{"compound": "rutile (TiO2)", "system": "Ru_Ti, charge +3, spin 1/2, about Cs symmetry, nucleus: Ti with 6 O at 1.88 to 2.14 Å, 3.68 Å from the atom with the most spin, mean of 4 alike", "method": "hybrid DFT (HSE06)", "remark": "not checked against measurements; the sign means little, as η is near 1", "⁴⁷Ti quadrupolar coupling constant [MHz]": 25.5, "EFG asymmetry parameter η": 0.97}
{"compound": "antiferrodistortive SrTiO3", "system": "Co_Ti, charge -2, spin 3/2, about Ci symmetry, nucleus: Ti with 6 O at 1.82 to 2.05 Å, 3.85 Å from the atom with the most spin, mean of 2 alike", "method": "hybrid DFT (HSE06)", "remark": "not checked against measurements; some of the distortion may be the host's own", "⁴⁷Ti quadrupolar coupling constant [MHz]": -18.3, "EFG asymmetry parameter η": 0.40}